compound; space group; method; bulk modulus B0 [GPa]
tetragonal PdAlO4 (palladium aluminum oxide); I4_1md, no. 109; DFT-r2SCAN; 225
Er11Ni8Bi11; C2; r2SCAN+rVV10; 85
tetragonal GaSn2Bi intermetallic; I-42d, no. 122; DFT-r2SCAN; 42
rhombohedral Sc2ZrC2Bi2; R-3m, no. 166; r2SCAN+D4; 63
monoclinic Hf2GeSiO8; C2/m, no. 12; DFT-r2SCAN; 228
cubic Ca2Ru2O7 (calcium ruthenium oxide); Fd-3m, no. 227; r2SCAN+U; 167
rhombohedral Sb4Te3; R-3m, no. 166; r2SCAN+rVV10; 34
monoclinic GaZn2SbN4; Pc, no. 7; r2SCAN+rVV10; 167